First-principles data

[HSE06@PBE] Cs2PdBr4 (space group P4/mmm), Te substituting for Br, 1 in 16 (remark: doubtful): computed largest eigenvalue gap in the neighborhood of the Fermi level = 1.270 eV
[HSEsol] ordered GeS0.5Se0.5, free-standing 2D crystal: computed largest eigenvalue gap in the neighborhood of the Fermi level = 1.479 eV, computed energy gap between occupied and unoccupied states = 1.479 eV
[vdW-DF-cx] CuAu-ordered GaP0.5As0.5: computed largest eigenvalue gap in the neighborhood of the Fermi level = 1.222 eV, computed energy gap between occupied and unoccupied states = 1.222 eV; vs experiment: GaP0.5As0.5 (alloy, F-43m): band gap 2.05 eV
[DFT (LDA)] tetragonal ordered Hf0.25Zr0.75O2 (space group P-4m2): computed largest eigenvalue gap in the neighborhood of the Fermi level = 4.055 eV, computed energy gap between occupied and unoccupied states = 4.055 eV
[DFT-PBEsol] rhombohedral LaOF (space group R-3m): computed largest eigenvalue gap in the neighborhood of the Fermi level = 4.218 eV, computed energy gap between occupied and unoccupied states = 4.218 eV
[DFT-r2SCAN] cubic AlP (space group Pa-3), neutral Al monovacancy, calculated in a cell of 32 atoms: computed largest eigenvalue gap in the neighborhood of the Fermi level = 0.535 eV, computed energy gap between occupied and unoccupied states = 0.000 eV; vs experiment: undoped AlP (F-43m): band gap 2.42 eV (298 K)
[rSCAN] orthorhombic TaNbO5 (space group Pmc2_1), N on the O site (next to 1 Nb and 2 Ta), 1 out of 20 (remark: doubtful): computed largest eigenvalue gap in the neighborhood of the Fermi level = 1.346 eV
[DFT (LDA)] 2H-SiC, neutral C-on-Si antisite defect, biaxially strained by -0.75% in the (0001) plane, cell of 48 atoms: computed largest eigenvalue gap in the neighborhood of the Fermi level = 2.092 eV, computed energy gap between occupied and unoccupied states = 2.092 eV; vs experiment: undoped SiC (2H, P63mc): band gap 3.3 eV (indirect)
[DFT-PBEsol] tetragonal ZnS (space group P4_2/mnm), neutral S monovacancy, calculated in a cell of 32 atoms: computed largest eigenvalue gap in the neighborhood of the Fermi level = 2.275 eV, computed energy gap between occupied and unoccupied states = 2.275 eV; vs experiment: undoped ZnS (phase not stated): band gap 3.6 eV (300 K)
[DFT-PBE] rhombohedral CdZnSeTe (space group R3m), neutral Cd-on-Te antisite defect, calculated in a cell of 28 atoms (remark: doubtful: the moment doesn't fit the electron count, so bands are partly filled on this k-mesh): computed largest eigenvalue gap in the neighborhood of the Fermi level = 1.098 eV, computed energy gap between occupied and unoccupied states = 0.000 eV
[DFT-PBEsol] orthorhombic SiO2 (space group Ima2), N on the O site (site 3 of 3), doped with 6.25% nitrogen: computed largest eigenvalue gap in the neighborhood of the Fermi level = 4.110 eV, computed energy gap between occupied and unoccupied states = 0.668 eV; vs experiment: undoped SiO2 (amorphous): band gap 8.9 eV (approximate)
[DFT-PBE] cubic MgZnAl4O8 (space group F-43m), neutral O monovacancy (next to 3 Al and 1 Zn), calculated in a cell of 28 atoms: computed largest eigenvalue gap in the neighborhood of the Fermi level = 2.690 eV, computed energy gap between occupied and unoccupied states = 2.690 eV
[HSE06@PBE] rhombohedral K4ZnAs2 (space group R-3m), neutral As-on-Zn antisite defect, calculated in a cell of 28 atoms (remark: doubtful): computed largest eigenvalue gap in the neighborhood of the Fermi level = 0.958 eV
[DFT-r2SCAN] chalcopyrite AgInS2, neutral In monovacancy, calculated in a cell of 32 atoms: computed largest eigenvalue gap in the neighborhood of the Fermi level = 0.959 eV, computed energy gap between occupied and unoccupied states = 0.000 eV; vs experiment: undoped AgInS2 (chalcopyrite, I-42d): band gap 1.9 eV
[DFT-HSE06] trigonal Cd2PI (space group P3m1): computed largest eigenvalue gap in the neighborhood of the Fermi level = 0.931 eV, computed energy gap between occupied and unoccupied states = 0.931 eV
[DFT-PBEsol] monoclinic ordered Ge0.5Si0.5O2 (space group P2_1), P on the O site (site 1 of 4), 1 out of 16: computed largest eigenvalue gap in the neighborhood of the Fermi level = 1.495 eV, computed energy gap between occupied and unoccupied states = 1.211 eV